ZrRhGe (Pnma) by r2SCAN => smallest supercell area lattice-matched to diamond(001) within 2% 152 Å², film strain on (001) diamond in the best-matching simple epitaxial relationship 10.9 %
YTa₂N₄ (yttrium tantalum nitride) (No. 63) by r2SCAN => smallest supercell area lattice-matched to diamond(001) within 2% 127 Å², film strain on (001) diamond in the best-matching simple epitaxial relationship 14.3 %